DFT results

compound; space group; case; theory; remark; result
CdHgZn3S5 (cadmium mercury zinc sulfide); Cm; neutral zinc monovacancy (site 1 of 3), supercell size: 30 atoms; DFT (PBEsol); -; "mean outward shift of the defect site's first shell of neighbours -0.037 Å; largest shift of a host atom 0.287 Å"
rutile iridium dioxide; -; neutral iridium monovacancy, supercell size: 24 atoms; DFT (PBEsol); -; "mean outward shift of the defect site's first shell of neighbours 0.097 Å; largest shift of a host atom 0.134 Å"
ordered Ge0.375Si0.625; Cm; neutral germanium monovacancy (site 3 of 3), supercell size: 32 atoms; DFT (PBE); -; "mean outward shift of the defect site's first shell of neighbours -0.272 Å; largest shift of a host atom 0.327 Å"
ordered Sc0.8Al0.2N; C2/m; neutral scandium monovacancy (site 1 of 2), supercell size: 30 atoms; DFT (PBEsol); -; "mean outward shift of the defect site's first shell of neighbours 0.123 Å; largest shift of a host atom 0.156 Å"
Si7C; Cm; neutral carbon on the silicon site (site 3 of 7), supercell size: 32 atoms; DFT (PBEsol); doubtful: the result may have an error that comes from the set-up or the analysis; mean outward shift of the defect site's first shell of neighbours -0.303 Å
HfTi2GeO8; P2/m; neutral oxygen monovacancy (next to 1 Hf and 2 Ti), supercell size: 24 atoms; DFT (PBE); -; "mean outward shift of the defect site's first shell of neighbours 0.266 Å; largest shift of a host atom 0.349 Å"
Cu3TeS3Cl; R3m; neutral tellurium monovacancy, supercell size: 32 atoms; DFT (r2SCAN); -; "mean outward shift of the defect site's first shell of neighbours -0.204 Å; largest shift of a host atom 0.524 Å"
Zr3TaC4; R-3m; neutral Zr-on-Ta antisite, 32-atom cell; DFT (PBEsol); -; "mean outward shift of the defect site's first shell of neighbours 0.049 Å; largest shift of a host atom 0.049 Å"
GaAl3N4; P3m1; neutral Al vacancy (site 3 of 3), 32-atom cell; DFT-LDA; -; "mean outward shift of the defect site's first shell of neighbours 0.222 Å; largest shift of a host atom 0.237 Å"
TiSnS3Se; P3m1; neutral sulfur monovacancy (site 1 of 3), biaxial ε_∥ = +1.6% on (0001), 24 atoms/cell; PBE+D3(BJ); -; "mean outward shift of the defect site's first shell of neighbours -0.016 Å; largest shift of a host atom 0.740 Å"
WTi3C4 (tungsten titanium carbide); R-3m; neutral carbon monovacancy (next to 3 Ti and 3 W), supercell size: 32 atoms; DFT (r2SCAN); -; "mean outward shift of the defect site's first shell of neighbours 0.065 Å; largest shift of a host atom 0.075 Å"
ordered In0.25Al0.75As; P-4m2; neutral arsenic monovacancy (next to 2 Al and 2 In), supercell size: 32 atoms; DFT (PBE); -; "mean outward shift of the defect site's first shell of neighbours -0.192 Å; largest shift of a host atom 0.500 Å"
calcite calcium carbonate; -; neutral oxygen monovacancy, supercell size: 40 atoms; DFT (PBEsol); -; "mean outward shift of the defect site's first shell of neighbours -0.285 Å; largest shift of a host atom 0.285 Å"
WRuIr2O8 (tungsten ruthenium iridium oxide); Cmmm; neutral iridium monovacancy, supercell size: 24 atoms; DFT (PBE); -; "mean outward shift of the defect site's first shell of neighbours 0.173 Å; largest shift of a host atom 0.244 Å"
intermetallic PdAuAg6; P4/mmm; neutral silver on the gold site, supercell size: 32 atoms; DFT (r2SCAN); -; "mean outward shift of the defect site's first shell of neighbours -0.002 Å; largest shift of a host atom 0.011 Å"
α-molybdenum ditelluride; -; neutral molybdenum on the tellurium site, biaxial ε_∥ = -2% on (0001), 24 atoms/cell; rev-vdW-DF2; -; "mean outward shift of the defect site's first shell of neighbours -0.148 Å; largest shift of a host atom 0.149 Å"